First-principles data

the aqueous cleavage of the Si-C bond of SiF3-C≡CH (a cluster model of a low-k film, as made or after a plasma) by water (3 further explicit waters, in pure water, associative path) was studied in LC-ωPBE-D3(BJ)/SMD//B3LYP-D4 (remark: this method missed its lab check; no saddle was found, so a constrained structure stands in for it; in ωB97M-V/SMD it lies below a neighboring minimum, so is no barrier from that side), where its Gibbs free energy of the first transition state (Si-O bond formation) relative to the separated reactants at 25 °C equals 18.6 kJ mol⁻¹.

aqueous-phase Si–N bond scission by HF + H$_{3}$O⁺ in the SiCN model cluster Si(NH$_{2}$)$_{3}$-N(CH$_{3}$)SiH$_{3}$ (associative reaction path, 1 M etchant as a preformed complex, 3 added explicit waters) was studied in ωB97M-V/C-PCM//B3LYP-D4 (remark: this method missed its lab check; no saddle was found, so a constrained structure stands in for it), where its Gibbs free energy of the first transition state (Si-O bond formation) relative to the separated reactants at 25 °C equals -35.1 kJ mol⁻¹.

the breaking of the Si-N bond by OH⁻(aq) in SiN_x modeled as the cluster SiF$_{3}$-N(SiH$_{3}$)$_{2}$ (no explicit water beyond the model, etchant concentration 1 mol·L⁻¹, associative mechanism) was studied in ωB97M-V/SMD//B3LYP-D4 (remark: this method missed its lab check; no saddle was found, so a constrained structure stands in for it; with so few waters the separated reactants lie too high, so the etchant seems too reactive), where its Gibbs free energy of the first transition state (Si-O bond formation) relative to the separated reactants at 25 °C equals 23.6 kJ mol⁻¹.

Within ωB97M-V/C-PCM//B3LYP-D4, aqueous oxidation of an edge SiH(OH)-Si linkage in an H-terminated 10-atom Si cluster that represents the (100) surface, by H$_{2}$O$_{2}$ in the presence of HCl (multi-step oxidation pathway, 3 extra explicit waters, 1 mol L⁻¹ pre-associated etchant) (remark: this method missed its lab check; in ωB97M-V/SMD it lies below a neighboring minimum, so is no barrier from that side) is found to have a relative Gibbs energy of TS1 (Si-O bond forming and H transfer, 25 °C, separated reactants taken as zero) of 41.8 kJ mol⁻¹.

Within ωB97M-V/SMD//B3LYP-D4, HF$_{2}$⁻ attack on a SiF$_{3}$-OSiH$_{3}$ cluster representing SiO$_{2}$ with Si–O bond rupture in aqueous medium (associative path, 1 extra explicit water, 1 M etchant) (remark: this method missed its lab check; no saddle was found, so a constrained structure stands in for it; with so few waters the separated reactants lie too high, so the etchant seems too reactive) is found to have a relative Gibbs energy of TS1 (Si-F bond forming and H transfer, 25 °C, separated reactants taken as zero) of 27.3 kJ mol⁻¹.

Within r²SCAN-D4/SMD//B3LYP-D4, Si–O bond cleavage by aqueous H$_{2}$PO$_{4}$⁻ in the low-k organosilicate cluster model Si(OSiH$_{3}$)(CH$_{3}$)$_{2}$-OSiH$_{3}$ (extra explicit waters: 3, etchant: 1 M, mechanism: associative) (remark: this method missed its lab check; no saddle was found, so a constrained structure stands in for it; in ωB97M-V/SMD it lies below a neighboring minimum, so is no barrier from that side) is found to have a Gibbs free energy of the first transition state (Si-O bond formation) relative to the separated reactants at 25 °C of 66.8 kJ mol⁻¹.

the aqueous cleavage of the Si-O bond of Si(CH3)2-O in the ring Si(CH3)2O(SiH2O) (a cluster model of a low-k organosilicate) by HF (3 further explicit waters, etchant at 1 mol/L, associative path) was studied in LC-ωPBE-D3(BJ)/SMD//B3LYP-D4 (remark: this method missed its lab check; a structure keeps a stray imaginary mode), where its relative Gibbs energy of TS1 (Si-F bond forming and H transfer, 25 °C, separated reactants taken as zero) equals 38.9 kJ mol⁻¹, its relative Gibbs energy of the intermediate adduct (25 °C, separated reactants taken as zero) equals 29.1 kJ mol⁻¹ and its relative free energy of TS2 at 25 °C (Si-O cleavage, separated reactants taken as zero) equals 37.8 kJ mol⁻¹.

F⁻-induced Si–O bond scission in the SiO$_{2}$ model cluster SiF$_{3}$-OSiH$_{3}$ in water (extra explicit waters: 6, etchant: 1 M, mechanism: associative) was studied in PBE0-D3(BJ)/SMD//B3LYP-D4 (remark: this method missed its lab check; no saddle was found, so a constrained structure stands in for it), where its Gibbs free energy of the first transition state (Si-F bond formation) relative to the separated reactants at 25 °C equals 21.8 kJ mol⁻¹.